With HSEsol, we obtain for Mg on Al's site next to Zr on Al's site in α-Al2O3 (space group R-3c) (in its lowest form at each charge) (remark: not checked against measurements) a relaxation volume for q = -1, E_F at the VBM of 16.2 Å³ and a relaxation volume in charge state -1 with the Fermi level at the conduction band minimum of 8.2 Å³.

Calculations on silicon-site beryllium (BeSi) in 3C-SiC (space group F-43m) (3C polytype, charge 0, spin 1, about C2v symmetry, nucleus: Si with 4 C at 1.87 to 1.90 Å, 1.87 Å from the atom with the most spin, mean of 2 alike) with r2SCAN on HSE06 geometries yield an integrated spin magnetization in the atom's Voronoi volume of 0.005 electrons.

Calculations on t-KNbO3(001) (space group P4mm) between Ir-terminated IrAl(001) electrodes in short circuit (16 cation planes thick, ending in NbO2 below and KO above, CsCl-type IrAl strained to fit the film, abrupt single-domain model, polarized toward the top interface, reached by spontaneous reversal from the opposite polarity, at the interface that the polarization points toward) with r2SCAN+rVV10 (remark: not checked against measurements; the electrode is strained by up to 6.1%) yield a number of contacts per unit area between film O and electrode Ir atoms of 6.3 per nm², a minimum O(film)–Ir(electrode) interatomic distance d_min of 2.20 Å, an average length of interfacial contacts between O atoms of the film and Ir atoms of the electrode of 2.20 Å, a number of contacts per unit area between film K and electrode Ir atoms of 31.7 per nm², a minimum K(film)–Ir(electrode) interatomic distance d_min of 2.67 Å and an average length of interfacial contacts between K atoms of the film and Ir atoms of the electrode of 3.52 Å.

With CCSD(T)//ωB97X-D3(BJ), we obtain for the metathesis reaction HfHCl3 + AlH3 → HfH2Cl2 + AlH2Cl in the gas phase (remark: not checked against measurements) a heat of reaction ΔH at 298 K of 49.9 kJ mol⁻¹.

Calculations on a surface Ru atom (bonded to 9 Ru, and to O and C of the adsorbate; level with the adsorbate-free surface's top heavy atom; one of 3 alike) beside intact adsorbed Cr(CO)6 on bare (0001)-oriented ruthenium surface (θ = 0.99 nm⁻²) with r2SCAN+rVV10 (remark: at best metastable, as a reacted form is lower) yield a shortest Ru–Ru bond length of 2.55 Å, a longest Ru–Ru bond length of 2.76 Å, a surface–adsorbate Ru–O bond length of 2.10 Å and a surface–adsorbate Ru–C bond length of 2.14 Å.

Calculations on the gas-phase dissociative ionization e⁻ + HfMe(NMe2) → HfMe + NMe2⁺ (rearranged) + 2 e⁻ with B2GP-PLYP-D3(BJ)//ωB97X-D3(BJ) (remark: not checked against measurements; the spin-orbit correction may lower a closed shell slightly too much) yield a thermochemical reaction threshold ΔE(0 K) of 9.85 eV.

With r2SCAN+rVV10, we obtain for the band of the C-C stretch of CH3 bonded to C (mixed with the rock of CH3 bonded to C; the 3rd highest in wavenumber of 3 such; 4 modes per cell) at the reacting site after the step Si-H* + Hf(NEt2)4 → Si-Hf(NEt2)3* + HNEt2 on H-terminated Si(100)-(2×1) (one H per dimer atom) (1.2 nm² surface cell) (remark: the product may have lower forms) a ν̃_harm of the band's lowest-wavenumber component of 899 cm⁻¹ and an upper end of the band's harmonic frequency range of 938 cm⁻¹.

With PBEsol ΔSCF on r2SCAN+rVV10 geometries, we obtain for a surface Zr atom (bonded to 6 O, and to I of the adsorbate; 1.2 Å below the adsorbate-free surface's top heavy atom; one of 2 alike) beside intact adsorbed SiH2I2 on clean m-ZrO2(-111) (θ = 0.75 nm⁻²) (remark: its lab check passed, but had no case like this; partly dissociated, with a bond stretched by over 18%; its calibration, in a metal, may not carry over; at best metastable, as a reacted form is lower; less sure for a transition metal in a compound) a Zr 3d5/2 core ionization energy (relative to the vacuum level of the surface with no adsorbate, calibrated using one experimental peak) of 186.49 eV.